Simulation summary

Crystal & Symmetry & System & Method & Remark & Result \\
\hline
tetraindium tritelluride (In4Te3) & R-3m & - & GGA-PBEsol & - & lowest optical-branch frequency at the BZ center (negative for an imaginary mode) 47.43 cm-1 \\
silver copper gallium oxide AgCuGa2O4 & P-6m2 & at 3 gigapascals & MACE-MPA-0 (machine-learned potential) & - & lowest optical-branch frequency at the BZ center (negative for an imaginary mode) 46.67 cm-1 \\
BaCaAsBr & R-3m & - & r²SCAN & - & lowest optical-branch frequency at the BZ center (negative for an imaginary mode) 46.29 cm-1; average κL at 300 K 0.898 W/m·K; phonon thermal conductivity κph in the plane normal to c at 300 K 0.941 W/m·K; κph ∥ c at 300 K 0.814 W/m·K; orientation-averaged phonon thermal conductivity at 300 K for isotopically pure material 0.900 W/m·K \\
CaCdCu4 intermetallic & F-43m & - & PET-MAD-S 1.6 (machine-learned potential) & - & lowest optical-branch frequency at the BZ center (negative for an imaginary mode) 101.2 cm-1 \\
SnGeSi4 & P3m1 & uniaxial strain ∥ [0001]: -1.6% & r²SCAN & - & lowest optical-branch frequency at the BZ center (negative for an imaginary mode) 41.91 cm-1 \\
NbCuZn & P-6m2 & - & PET-MAD-S 1.6 (machine-learned potential) & - & lowest optical-branch frequency at the BZ center (negative for an imaginary mode) 94.54 cm-1 \\
Pd7Cu intermetallic & Fm-3m & - & EAM (force field) & - & lowest optical-branch frequency at the BZ center (negative for an imaginary mode) 77.64 cm-1 \\
Ag3NbS3Se & R3m & - & GGA-PBEsol & - & lowest optical-branch frequency at the BZ center (negative for an imaginary mode) 48.58 cm-1; mean high-frequency relative permittivity 5.557; average κL at 300 K 3.359 W/m·K; phonon thermal conductivity κph in the plane normal to c at 300 K 3.264 W/m·K; κph ∥ c at 300 K 3.551 W/m·K; orientation-averaged phonon thermal conductivity at 300 K for isotopically pure material 3.373 W/m·K \\
Rb3O4F & I4/mmm & - & HSE & - & lowest optical-branch frequency at the BZ center (negative for an imaginary mode) 31.97 cm-1 \\
TiSnS3Se & Pm & - & HSE06+D3(BJ) & - & lowest optical-branch frequency at the BZ center (negative for an imaginary mode) -62.23 cm-1 \\
Li2CdSnS4 & I-42m & +3% biaxial strain in the (001) plane, other dimensions held & r²SCAN & - & lowest optical-branch frequency at the BZ center (negative for an imaginary mode) 73.04 cm-1; mean high-frequency relative permittivity 4.644; n∞ (orientational average) 2.155; linear birefringence (e-ray index minus o-ray index) -0.120 \\
NbZnCu4 intermetallic & F-43m & - & HSE & - & lowest optical-branch frequency at the BZ center (negative for an imaginary mode) 71.48 cm-1 \\
lutetium cobalt hydride LuCoH6 & R-3m & - & GGA-PBEsol & - & lowest optical-branch frequency at the BZ center (negative for an imaginary mode) 73.24 cm-1; mean high-frequency relative permittivity 9.701; n∞ (orientational average) 3.115; linear birefringence (e-ray index minus o-ray index) 0.157 \\
tetradymite (Bi2Te2S) & R-3m & +1.2% shear deformation between [11-20] and [0001] & rVV10 & - & lowest optical-branch frequency at the BZ center (negative for an imaginary mode) 34.75 cm-1 \\
BaMn2Bi2 intermetallic & P-3m1 & - & SevenNet-0 (machine-learned potential) & not the ground state & lowest optical-branch frequency at the BZ center (negative for an imaginary mode) 30.79 cm-1 \\
GaB3Sb2As2 & Cm & +2% uniaxial strain along [010], other dimensions held & r²SCAN & doubtful: differences from other cells or methods may come from unequal k-meshes, smearings or other settings & lowest optical-branch frequency at the BZ center (negative for an imaginary mode) 48.10 cm-1 \\